Computed values

r2SCAN predicts that Mg6PdCd2 in P-62m, no. 189 has a width of hyperbolic range of 0.00 eV and a mean interband ε2 from 800 to 2500 nm of 57.
r2SCAN gives La2PdZn3Ge4 in P-4m2, no. 115 a width of hyperbolic range of 0.00 eV and a mean interband ε2 from 800 to 2500 nm of 35.